Formula; Symmetry; Method; Result
Zr3AuN; Cmcm; r²SCAN; "average partial charge on zirconium by Bader partitioning 1.41 e; average partial charge on gold by Bader partitioning -2.23 e; average partial charge on nitrogen by Bader partitioning -2.00 e"
orthorhombic BiCuO3; Pnma; r²SCAN; "average partial charge on bismuth by Bader partitioning 1.95 e; average partial charge on copper by Bader partitioning 1.24 e; average partial charge on oxygen by Bader partitioning -1.06 e"
CoPdRh2O6; Cmmm; r2SCAN+U; "average partial charge on cobalt by Bader partitioning 1.44 e; average partial charge on palladium by Bader partitioning 1.06 e; average partial charge on rhodium by Bader partitioning 1.59 e; average partial charge on oxygen by Bader partitioning -0.95 e"
tetragonal HfTi2InN; P4/mmm; r²SCAN; "average partial charge on hafnium by Bader partitioning 1.28 e; average partial charge on titanium by Bader partitioning 1.13 e; average partial charge on indium by Bader partitioning -1.47 e; average partial charge on nitrogen by Bader partitioning -2.06 e"
rhombohedral Li8USe6; R-3; r²SCAN; "average partial charge on lithium by Bader partitioning 0.89 e; average partial charge on uranium by Bader partitioning 2.01 e; average partial charge on selenium by Bader partitioning -1.52 e"
orthorhombic RbGaH3; Imm2; r²SCAN; "average partial charge on rubidium by Bader partitioning 0.84 e; average partial charge on gallium by Bader partitioning 0.69 e; average partial charge on hydrogen by Bader partitioning -0.51 e"
triclinic CaAl2(CO3)2(OH)4·4H2O; P-1; r2SCAN+rVV10; "average partial charge on calcium by Bader partitioning 1.67 e; average partial charge on aluminum by Bader partitioning 2.60 e; average partial charge on hydrogen by Bader partitioning 0.64 e; average partial charge on carbon by Bader partitioning 2.38 e; average partial charge on oxygen by Bader partitioning -1.38 e"
triclinic C11H15Cl2NO6; P-1; r2SCAN+rVV10; "average partial charge on carbon by Bader partitioning 0.52 e; average partial charge on hydrogen by Bader partitioning 0.20 e; average partial charge on oxygen by Bader partitioning -1.19 e; average partial charge on nitrogen by Bader partitioning -1.11 e; average partial charge on chlorine by Bader partitioning -0.24 e"